Simulation summary

r2SCAN+SOC run on trigonal Cd3SSi (P3m1) finished: electronic density of states near the Fermi level (within about 0.2 eV) = 0.393 states/eV per atom
mBJ run on cubic perovskite potassium niobium oxide, under biaxial strain of +2% in the (001) plane finished: computed energy band gap = 2.1 eV
PET-OMat-S (machine-learned potential) run on monoclinic IrNi2PdSi4 (Pm) finished: E_f = -0.5 eV per atom
PBEsol run on orthorhombic CHf2Mo2N (Cmmm), at the lattice parameters of Ti2Mo2CN finished: average nearest-neighbor distance = 2.058 Å, Hf-site bond length averaged over the 3 nearest neighbours = 2.069 Å